Calculated properties

1. Zr4WC4 (I4/m): HSE12s cell volume per atom 13.5 Å^3/atom
2. Ca4Au4Si3Ge (R3): HSE12s cell volume per atom 23.0 Å^3/atom
3. La4AsS7 (P-4m2, #115): HSE06 cell volume per atom 22.7 Å^3/atom
4. intermetallic MgAu2Al (Fm-3m, #225): PBEsol cell volume per atom 16.6 Å^3/atom